DFT results

formula	system	method	remark	C_Q(¹¹⁵In) [MHz]
non-crystalline InGaZnO4	In atom (bonded to 5 O; 2.87 Å from the defect) at an O vacancy (charge 0; the missing O was bonded to 1 In, 1 Ga and 1 Zn; nearest metals Zn at 1.7 Å, Ga at 1.7 Å, In at 2.5 Å, Ga at 2.6 Å and In at 2.9 Å)	LAK on r2SCAN geometries	such values missed their lab check, which had only other elements; a learned potential made the glass; includes a lasting rearrangement of the glass	-238